Computed values

[TASK] near-interface H interstitial in SiO2/Si(110), 0.3 Å into the Si from interface 1, bonded to 1 Si at charge +1, bonded to 1 Si at charge -1 (remark: one site in one model; one charge is only metastable; its rebonding leaves an atom further out short of a bond; the same calculation in HSE06 missed its lab check): E(+1/0) − E_V, with E_V of Si = 1.10 eV
[TASK] V_Si near the interface of HfO2-capped SiO2 on Si(001), on the Si side, 3.0 Å from interface 1 (SiO2 on the top (001) face of Si), site with 4 Si nearest neighbors (remark: one site in one model; a nearby site is lower; a lower state of another sort isn't counted; not converged with the cell's size; the same calculation in HSE06 missed its lab check): E(-1/-2) − E_V, with E_V of Si = 0.68 eV
[TASK] P substituting for Si near the interface between HfO2 and Si(001), 0.4 Å into the silicon from its upper (001) interface with HfO2 (interface 1) (remark: one site in one model; one charge is only metastable; the same calculation in HSE06 missed its lab check): E(0/-1) − E_V, with E_V of Si = -0.19 eV